compound & symmetry & system & functional & remark & result \\
\hline
In2GaP2Sb & Cm & (010) surface, 4.2 Å film & r²SCAN & - & E$_{vac}$ − E$_{CBM}$ 3.54 eV \\
CuSr$_2$AsO & P2$_1$/m, monoclinic & - & HSE & - & mean nearest-neighbour (NN) distance of strontium for a coordination number of 2 2.613 Å \\
Bi$_2$Mg$_4$N & I4/mmm, tetragonal & - & PET-OMat-S (machine-learned potential) & - & E$_{form}$ -0.37 eV atom⁻¹ \\
MgB$_7$ & Imma, orthorhombic & tin on the boron site (site 5 of 5), on 1 of 56 sublattice sites & HSE & - & ΔE$_{sub}$ 7.00 eV \\
Pb$_2$CaBr$_6$ & - & neutral lead-site vacancy in a sheet, 27-site supercell & HSE & - & E$_{vac}$ − E$_{CBM}$ 6.26 eV \\
HgSbAs & P3m1, trigonal & gallium on the antimony site, on 1 of 9 sublattice sites & GGA-PBEsol & doubtful & electronic DOS in a window of about ±0.4 eV centered on the Fermi energy 0.290 states/eV per atom \\
(010) NiScLaS$_3$ surface & P2$_1$/m, monoclinic & 5.6 Å slab & r²SCAN+rVV10 & - & E$_{vac}$ − E$_{CBM}$ 3.73 eV \\
PbSe$_2$ & I4/mcm, tetragonal & - & r²SCAN & - & computed highest occupied to lowest unoccupied eigenvalue gap 0.042 eV \\
Al$_4$RhIr$_2$Ti & R$\bar{3}$m, rhombohedral & - & optB88-vdW & not the ground state & electronic DOS in a window of about ±0.4 eV centered on the Fermi energy 0.576 states/eV per atom; spin polarization near the Fermi level 36.04 %; largest atomic spin magnetic moment 1.046 μB \\
TiRu$_2$PbO$_6$ & R3, rhombohedral & bismuth on the lead site, on 1 of 4 sublattice sites & GGA-PBEsol & - & electronic DOS in a window of about ±0.4 eV centered on the Fermi energy 0.568 states/eV per atom; spin polarization near the Fermi level -33.89 %; total spin magnetic moment of the cell 6.826 μB; largest atomic spin magnetic moment 0.600 μB \\
ZnCd$_2$Te$_3$ & P1, triclinic & arsenic on the tellurium site (site 6 of 6), on 1 of 12 sublattice sites & HSE & - & computed largest gap near E$_F$ 1.431 eV; computed highest occupied to lowest unoccupied eigenvalue gap 0.000 eV \\
(110) Sn$_4$SeTe$_3$ surface & P2/c, monoclinic & 11.1 Å slab & HSE & - & computed E$_{gap}$ 0.69 eV \\
Co$_2$PbF$_6$ & P$\bar{3}$1m, trigonal & - & HSE & - & computed largest gap near E$_F$ 4.894 eV; computed highest occupied to lowest unoccupied eigenvalue gap 4.894 eV; largest atomic spin magnetic moment 2.778 μB \\
RhRuBaP$_2$ & I$\bar{4}$m2, tetragonal & neutral phosphorus-site vacancy, pure-element reservoirs, 25-atom supercell & HSE & doubtful: it includes the strain energy of another functional's geometry & E$_f$ 3.49 eV \\
In$_2$Sc$_4$YN$_7$ & C2/m, monoclinic & - & DD-r²SCANH & - & computed largest gap near E$_F$ 2.036 eV; computed highest occupied to lowest unoccupied eigenvalue gap 2.036 eV \\
(110) In$_2$ScYN$_4$ surface & P4mm, tetragonal & 11.7 Å slab & r²SCAN & - & E$_{vac}$ − E$_{CBM}$ 2.89 eV \\
Zr3Pt3ZnAl2 & - & (010) film, about 12 Å thick ({10-10} on the underlying hexagonal axes), with Ni for the outermost Pt & GGA-PBEsol & - & electronic DOS in a window of about ±0.2 eV centered on the Fermi energy 0.790 states/eV per atom \\
BiIn$_6$Ti$_{15}$As$_2$ & Fmmm, orthorhombic & - & r²SCAN+rVV10 & - & electronic DOS in a window of about ±0.4 eV centered on the Fermi energy 0.794 states/eV per atom \\
wurtzite MgSe & P6$_3$mc, hexagonal & rhenium on the magnesium site, on 1 of 36 sublattice sites & r²SCAN & doubtful: the run may have ended in a false, metastable or unconverged electronic or spin state & length of lattice vector a 4.223 Å; cell parameter along the c axis 6.793 Å; mean dopant–neighbour distance over the 4 closest atoms 2.488 Å; change in average atomic volume -0.285 % \\
(010) MoTa$_2$Ti surface & Immm, orthorhombic & 6.9 Å slab & EAM (force field) & - & surface energy 1.89 J/m² \\
CsClF$_2$ & C2/m, monoclinic & neutral chlorine-site vacancy, 32-site supercell & r²SCAN & - & mean outward displacement of first-shell atoms from the defect site 0.229 Å; maximum host-atom displacement 0.232 Å \\
BiZr & P4/nmm, tetragonal & - & HSE & doubtful: it includes the strain energy of another functional's geometry & E$_{form}$ -0.45 eV atom⁻¹ \\
TaAgSe$_3$ & Cmcm, orthorhombic & - & r²SCAN & - & E$_{form}$ -0.61 eV atom⁻¹ \\
(110) MnCs$_2$Br$_6$ surface & Fm$\bar{3}$m, cubic & 11.2 Å slab & PBEsol+DMFT & - & largest long-lived d-shell local moment in the paramagnetic state 3.442 μB; largest equal-time local magnetic moment of any d shell 3.640 μB \\